Calculated properties

Calculations on Ga10P8SbAs (space group Pm, monoclinic) with DFT-r2SCAN (remark: doubtful: it includes the strain energy of another functional's geometry) yield an energy of formation of -0.4 eV per atom.
Calculations on In3GaPAs3 (space group Pmm2) with MACE-MPA-0 (machine-learned potential) yield an energy of formation of -0.3 eV per atom.
With DFT-PBE, we obtain for Mg2AsF (space group R3m) an energy of formation of -1.3 eV per atom.
With PET-OMAD-S (machine-learned potential), we obtain for Al3GaN4 (space group P63mc, hexagonal) an energy of formation of -1.3 eV per atom.
Calculations on CoP (cobalt monophosphide) (space group Fm-3m, cubic) with PET-OMat-S (machine-learned potential) yield an energy of formation of -0.1 eV per atom. When CoP (orthorhombic, Pnma) is measured, the formation enthalpy is -30 kcal/mol, or -0.65 eV/atom (298 K).
Calculations on MgCdTe2 (space group P-4m2, tetragonal) with SevenNet-l3i5 (machine-learned potential) yield an energy of formation of -0.7 eV per atom.
With DFT-r2SCAN, we obtain for In3AlGaN2As3 (space group Cm, monoclinic) (remark: doubtful: it includes the strain energy of another functional's geometry) an energy of formation of -0.3 eV per atom.
With MACE-MPA-0+D3(BJ) (machine-learned potential), we obtain for MgSnO2 (space group Pmm2) (Pmm2 order with 67% unlike pairs) (remark: doubtful: it relaxed to a cell whose proportions differ from the given one's by over 8%) an energy of formation of -2.0 eV per atom.